Computed values

Within DFT-PBEsol, monoclinic Ca2HfSnO6 [C2/m, no. 12] is found to have a lowest optical phonon at the zone centre (negative if imaginary) of 57.21 cm⁻¹, a mean electronic relative permittivity of 4.302 and a long-wavelength refractive index (mean over directions) of 2.074.
monoclinic AsNS2F6 [C2/m, no. 12] (pressurized to 1 GPa) was studied in rVV10, where its lowest optical phonon at the zone centre (negative if imaginary) equals 60.91 cm⁻¹.
tetragonal Ti3Co2Cu [P4/mmm, no. 123] (under biaxial strain of +3% in the (001) plane, other dimensions fixed) was studied in DFT-r2SCAN (remark: doubtful), where its lowest optical phonon at the zone centre (negative if imaginary) equals 106.6 cm⁻¹.
AgGaSe2 [P-4m2] was studied in DFT-r2SCAN, where its lowest optical phonon at the zone centre (negative if imaginary) equals 37.12 cm⁻¹, its mean lattice thermal conductivity at 300 K equals 1.529 W/(m K), its lattice thermal conductivity across the c axis at 300 K equals 1.756 W/(m K), its lattice thermal conductivity along the c axis at 300 K equals 1.075 W/(m K) and its mean lattice thermal conductivity at 300 K with a single isotope of each element equals 1.538 W/(m K). Measurements on AgGaSe2 (I-42d) find a thermal conductivity of 1.1 W/(m K) (single crystal, in the basal plane) and a thermal conductivity of 1 W/(m K) (single crystal, along c). Measurements on AgGaSe2 (chalcopyrite, I-42d) find a thermal conductivity of 1 W/(m K).